DFT results

Within Boltzmann equation in r²SCAN, with Ag's mass set to 65.4, AgZn2GaS4 (space group I-42m) (temperature: 300, mass of: Ag, mass: 65.4) is found to have a wave-like tunneling fraction of the lattice thermal conductivity at 300 K from the Boltzmann transport equation in r2SCAN with the mass of one element altered of 2.00 %, a Γ_4ph/Γ_total of heat-carrying phonons at 300 K (r2SCAN, BTE, mass of one element changed) of 24.0 %, a mean free path above which phonons carry half of the heat at 300 K (Boltzmann transport equation, r²SCAN, altered mass for one element) of 136.3 nm, an a-axis lattice thermal conductivity κ_lat at 300 K with mass substitution on one element (r2SCAN, phonon BTE) of 7.02 W/m-K, a phonon thermal conductivity along the b axis at T = 300 K from r²SCAN Boltzmann transport calculations with the mass of one atomic species modified of 7.02 W/m-K and a κ_L along c at 300 K (r2SCAN BTE, mass of one atomic species changed) of 6.26 W/m-K.

Ba2Ag2Sn (space group C2/c) was studied in r²SCAN+rVV10, where its magnetization M equals 0.00 μ_B/atom.

BiInS2 (space group Pmc21) was studied in r²SCAN+rVV10, where its mass density equals 6.34 g/cm³, its formation energy with respect to competing phases equals 150 meV/atom and its atomisation energy per atom equals 3.27 eV per atom.

Within G0W0 with the Bethe-Salpeter equation (from r²SCAN), Zn2TaN3 (space group Cmc21) is found to have a lowest direct exciton energy (G0W0+BSE) of 3.51 eV and a calculated exciton binding energy included in the optical gap of 0.21 eV.